zinc-blende CdS, +3% biaxial strain parallel to (001), zero out-of-plane strain / PBE / min. optical phonon freq. at Γ (imag. as negative): 190.0 cm-1
CuAsCl4 [C2/m] / LDA / min. optical phonon freq. at Γ (imag. as negative): -53.02 cm-1